Simulation summary

r2SCAN with a full core hole run on amorphous indium gallium zinc oxide with an atomic ratio of In:Ga:Zn = 4:1:1, O atom (neighbours In at 2.10 Å (which has 5 O), In at 2.12 Å (6 O), In at 2.16 Å (6 O), In at 2.24 Å (6 O)), defect-free quenched configuration #2, spectral broadening 1 eV, measured ZnO peak used as the energy calibration standard (remark: such values missed their lab check; a learned potential made the glass) finished: O K-edge absorption onset at a cross section of 0.25 Mb = 531.73 eV, O K-edge XAS centroid (528–548 eV) = 538.51 eV, energy of the 1st of 4 peaks in the oxygen K-edge X-ray absorption spectrum = 533.2 eV, E_peak (O K-edge XAS, 2nd of 4 peaks) = 536.7 eV, energy of the 3rd of 4 peaks in the O K-edge XAS spectrum = 539.1 eV, O K-edge XANES peak energy (peak 4 of 4) = 546.7 eV
PBEsol on HSE06 geometries run on alpha-Al2O3 [R-3c], (Cl_O–Ga_Al) defect complex, charge +2, spin 1/2, about C1 symmetry, nucleus: Al with 6 O at 1.83 to 1.98 Å, 1.94 Å from the atom with the most spin (remark: the isotropic part lacks core polarization) finished: isotropic hyperfine parameter a for ²⁷Al = -10.8 MHz, ²⁷Al anisotropic hyperfine constant b (A∥ = a + 2b) = 0.63 MHz
PBEsol run on WC [P-6m2], random substitution of tungsten by copper, W-site fraction 6%, overall site fraction 2.9/100 finished: RMS atomic displacement from lattice sites = 0.04 Å, largest principal strain against the perfect crystal at equal volume, in any cell, uncertain by up to 2 points = 0.3 %
PBEsol run on uncovered (111) face of iridium, band of the Si-H stretch of SiH bonded to three Ir (one mode per cell) at the reacting site after the step SiH2Cl* → SiH2* + Cl* (earlier: SiH2Cl2 dissociates at its bond to Cl), 1.0 nm² surface cell (remark: one H had left the Si atom beforehand, which the equation doesn't show; the product may have lower forms) finished: average length of the bonds undergoing the stretching vibration = 1.498 Å
r2SCAN on HSE06 geometries run on diamond-cubic Ge [Fd-3m], vanadium interstitial, at the measured lattice, charge +1, spin 2, about Td symmetry, nucleus: V with 10 Ge at 2.57 to 2.87 Å, part of the defect and with the most spin (remark: not checked against measurements; a mean over unlike nuclei or directions) finished: ⁵¹V quadrupolar coupling constant = 0.00 MHz
rev-vdW-DF2//r2SCAN+rVV10 run on bulk CuCl [F-43m], etch reaction CuCl(s) + Hacnac(g) → Cu(acnac)(g) + HCl(g) (acnac = 4-iminopent-2-en-2-olate) (remark: only r2SCAN+rVV10 has a lab check's verdict) finished: overall reaction energy, normalised to the number of atoms removed = 2.23 eV
DD-PBE0 on HSE06 geometries run on monoclinic ZrO2 [P21/c], W on Zr's site, charge +1, spin 1/2, about C1 symmetry, nucleus: O with 1 W at 2.09 Å and 3 Zr at 2.20 to 2.32 Å, 2.09 Å from the atom with the most spin finished: isotropic ¹⁷O HFCC = 0.07 MHz, axial component of the ¹⁷O hyperfine tensor, (A∥ − A_iso)/2 = -5.74 MHz, quadrupolar coupling constant χ of oxygen-17 = -2.68 MHz, local spin population from Voronoi analysis = 0.042 electrons
HSE06 run on Mg_In near the a-HfO2/a-In3GaZn2O8 interface, site in the amorphous In3GaZn2O8 film, 1.1 Å off interface 2, CN = 6 (O) (remark: one site in one model) finished: net spin magnetic moment in charge state -1 = 0.00 Bohr magnetons, closest-neighbor bond length of the Mg atom, to O, charge state -1 = 2.050 Å, IAO charge on the magnesium atom (q = -1) = 1.64 e